Sc2NS (11-20) (P6_3/mmc, No. 194), 6.6 Å thick by DFT-PBEsol => surface energy per unit area 1.8 J/m²
Sc4GaC2Bi (11-20) (P-6m2, No. 187), 5.0 Å thick by hybrid DFT (HSE06) (remark: doubtful: it includes the strain energy of another functional's geometry) => surface energy per unit area 1.5 J/m²
NbV3Se8 (Imm2) by r2SCAN+D3(BJ) => electronic density of states near the Fermi level (within about 0.4 eV) 0.219 states/eV per atom, spin polarization P close to the Fermi level -14.76 %, maximum atom-resolved spin moment 1.373 Bohr magnetons, energy relative to the composition-weighted average of NbSe2 and VSe2 in their P63/mmc forms -0.451 meV/atom
Mg3Cd3Se4Te2 (P3m1, No. 156), neutral Cd_Te center (next to 4 Cd), vs. pure elements, 48 atoms/cell by DFT (r2SCAN) => E_form 3.2 eV
TaWN (P31m, No. 157) by MS-PBEl (remark: doubtful: it includes the strain energy of another functional's geometry) => enthalpy of formation -0.4 eV atom⁻¹
MoPt6Ni5, (001) film, about 11 Å thick ({110} on the underlying tetragonal axes), with Co for the outermost Ni by optPBE-vdW => work function Φ 5.3 eV
Y3FeAl3Sn2 (10-10) (P-62m, No. 189), 6.2 Å thick by mBEEF => work function Φ 3.9 eV
Mg3RuO6 (R-3, No. 148), Os_Ru center (site 2 of 2), 1-in-4 replacement by DFT-PBEsol => electronic density of states near the Fermi level (within about 0.4 eV) 0.303 states/eV per atom, spin polarization P close to the Fermi level 59.73 %, net spin magnetisation per cell 7.999 Bohr magnetons, maximum atom-resolved spin moment 1.452 Bohr magnetons
Hf2Mo3Ge4 (100) (P2_1/c, No. 14), 12.8 Å thick by vdW-DF2 => work function Φ 4.7 eV
α-TeO2 (P4_12_12, No. 92), Ag_Te center, 1-in-16 replacement by DFT (r2SCAN) => a 4.856 Å, lattice constant c 7.589 Å, ⟨dNN⟩ (dopant site, 4-fold coordination) 2.100 Å, change in average atomic volume -1.027 %
LiMgLa2Rh2Si4 (C222, No. 21) by DFT-PBEsol (remark: doubtful: it relaxed to a cell whose proportions differ from the given one's by over 8%) => K0 109 GPa
K2PdCdHgCl8 (Cm) by DFT (r2SCAN) (remark: doubtful: the cell and its end members may not have kept one structure) => energy relative to the composition-weighted average of K2PdHg2Cl8 and K2PdCd2Cl8 in their C2/m forms 5.121 meV/atom
AgBO2 (001) (C2/c, No. 15), 11.4 Å thick by hybrid DFT (HSE06) => electron affinity χ 3.9 eV
ordered Cd0.4Zn0.6S0.4Se0.6 (100) (Imm2, No. 44), 6.0 Å thick by DFT-PBEsol => valence band maximum below the vacuum level 5.6 eV
CdSe (Fm-3m, No. 225), Bi_Se center, 1-in-16 replacement by r2SCAN+D3(BJ)-ATM+SOC (remark: doubtful: it includes the strain energy of another functional's geometry) => substitution energy E_sub 2.5 eV
CaNi2Ga (C2/m, No. 12), Ti_Ca center (20-fold site), 1-in-9 replacement by r2SCAN+rVV10 => substitution energy E_sub 1.0 eV